Crystal & Space group & Functional & Remark & Bulk elastic modulus [GPa] & measured \\
\hline
AuSnTiZn & Pmmm & PET-OMAD-S (machine-learned potential) & - & 114 & - \\
scandium orthoaluminate (ScAlO$_{3}$) & R3c & PET-OMat-S (machine-learned potential) & - & 178 & ScAlO3 (orthorhombic perovskite, Pnma): bulk modulus = 218 GPa (298 K) \\
V2B & I4/mcm & PET-OMat-S (machine-learned potential) & - & 224 & - \\
ordered CsLiSe$_{0.5}$Te$_{0.5}$ & P4mm & GGA-PBEsol & - & 19 & - \\
HfSnS2Te2 & P-3m1 & rVV10 & - & 34 & - \\
NbOSc$_{3}$ & Pm$\bar{3}$m & GGA-PBEsol & - & 113 & - \\
ordered Hg$_{0.25}$Cd$_{0.75}$Se$_{0.5}$Te$_{0.5}$ & Amm2 & PET-MAD-S 1.6 (machine-learned potential) & - & 42 & - \\
Ga$_{3}$S$_{3}$Sb & Cm & GGA-PBEsol & - & 33 & - \\
ordered CdS$_{0.2}$Se$_{0.4}$Te$_{0.4}$ & R3m & GGA-PBEsol & - & 66 & - \\
LaS$_{2}$Y & R3m & PET-OMat-S (machine-learned potential) & - & 80 & - \\
ordered Cd$_{0.5}$Hg$_{0.25}$Zn$_{0.25}$Te & P3m1 & GGA-PBEsol & - & 43 & - \\
CuPt2NiAl4 & Cmmm & PET-OMat-S (machine-learned potential) & doubtful: it relaxed to a cell whose proportions differ from the given one's by over 8% & 149 & - \\
Hf$_{2}$S$_{2}$Se$_{4}$Zr & C2/m & HSE06+D3(BJ) & - & 43 & - \\
Na$_{2}$S$_{4}$ScY & P2/m & HSE06 hybrid DFT & - & 52 & - \\
BaCu$_{4}$P$_{2}$ & Cmmm & GGA-PBEsol & - & 80 & - \\
InN$_{7}$Sc$_{6}$ & Immm & GGA-PBEsol & - & 208 & - \\
Hf$_{4}$N$_{2}$SZn & P$\bar{6}$m2 & GGA-PBEsol & - & 175 & - \\
B2CSe & I-42d & SevenNet-l3i5 (machine-learned potential) & - & 236 & - \\
AgCaLaS$_{3}$ & P2$_{1}$/m & GGA-PBEsol & - & 59 & - \\
AgGaMg$_{2}$Se$_{4}$ & I$\bar{4}$2m & SevenNet-0+D3(BJ) (machine-learned potential) & - & 51 & - \\
strontium thioaluminate (SrAl$_{2}$S$_{4}$) & I422 & PET-MAD-S 1.6 (machine-learned potential) & - & 41 & - \\
BeAg2SnO4 & I-4 & MACE-MPA-0 (machine-learned potential) & - & 93 & - \\
YCu2Al3 & P6/mmm & PET-OMat-S (machine-learned potential) & - & 94 & - \\
Cs3Bi3Se5S & Cm & GGA-PBEsol & - & 35 & - \\
NaO$_{4}$Se & P$\bar{1}$ & GGA-PBEsol & - & 28 & - \\
Heusler Co$_{2}$FeSn & - & GGA-PBEsol & - & 180 & - \\
Cu$_{2}$STe$_{2}$Ti & C2/m & PET-OMat-S (machine-learned potential) & - & 42 & - \\
CaGa$_{2}$S$_{2}$Te$_{2}$ & C2 & HSE06 hybrid DFT & - & 30 & - \\
ordered Ba$_{0.5}$Sr$_{0.5}$In$_{2}$O$_{4}$ & Pm & HSE06 hybrid DFT & - & 112 & - \\
ordered Cd$_{0.75}$Zn$_{0.25}$Te$_{0.25}$S$_{0.75}$ & Pmm2 & MACE-MPA-0 (machine-learned potential) & - & 48 & - \\
Zn4HgSeTe4 & I-4 & Stillinger-Weber (force field) & - & 62 & - \\
Cs2SrCdCl6 & Fm-3m & GGA-PBEsol & - & 29 & - \\